Within r²SCAN, Cu5Te2S2 [C2/m, #12] is found to have a dip position in the reflection spectrum of 410 nm and a reflectivity at the bottom of the spectral dip of 25 %.

Within r2SCAN+rVV10, BiMgY2 [P4/mmm, #123] is found to have a dip position in the reflection spectrum of 600 nm and a reflectivity at the bottom of the spectral dip of 49 %.

Within r2SCAN+rVV10, Sr2CaZnN [P4/mmm] is found to have a dip position in the reflection spectrum of 630 nm and a reflectivity at the bottom of the spectral dip of 20 %.

Within r²SCAN, GaCo2CrC [P4/mmm, #123] is found to have a dip position in the reflection spectrum of 400 nm and a reflectivity at the bottom of the spectral dip of 39 %.